| compound | symmetry | method | theoretical lowest direct bandgap [eV] | theoretical energy gap including spin-orbit interaction [eV] | density [g/cm^3] | energy relative to competing phases [meV/atom] |
|---|---|---|---|---|---|---|
| SrSn3Se4 | R3m | HSEsol | 0.43 | 0.31 | 5.59 | 28 |
| MgZn3Se4 | I-42m | DFT-HSE06 | 2.62 | 2.48 | 4.65 | 10 |